KTlZn2As2 [P-3m1]
functional: HSE06 hybrid DFT
remark: doubtful: it includes the strain energy of another functional's geometry
E_f: -0.35 eV atom⁻¹